Computed values

MS0 run on Bi2Ba2O2S3 in C2/m (remark: doubtful: it includes the strain energy of another functional's geometry) finished: formation energy = -1.6 eV per atom
PET-OMAD-S (machine-learned potential) run on ordered W2.5Mo0.5Al in P-4m2 finished: formation energy = -0.1 eV per atom